Task: estimate the r2SCAN+rVV10 result for the reaction O-In(NMe2)2* + H2O → O-In(NMe2)(OH)* + HNMe2 (co-reactant's ligand exchange; following O-H* + In(NMe2)3 → O-In(NMe2)2* + HNMe2; the grafted In is bonded to one O and one OH of the surface) on (101) face of α-cristobalite (SiO2) bearing 4.9 single silanols (≡Si–OH) per square nanometre (computational cell spanning 1.63 nm^2) (remark: the starting surface has a lower form).
Answer: zero-point energy correction to the activation barrier from the adsorbed state -0.04 eV, ΔZPE‡ relative to the separated reactants 0.07 eV, vibrational zero-point contribution to the adsorption energy ΔE_ads in the pre-reaction complex 0.11 eV and zero-point energy correction to the reaction energy (separated reactants to separated products) 0.08 eV